DFT results

Compound, Space group, Case, Method, Average electron effective mass [m_0]
ordered Cd0.75Hg0.25S, #38, (010) in-plane biaxial strain of +1.5%, AM05, 0.09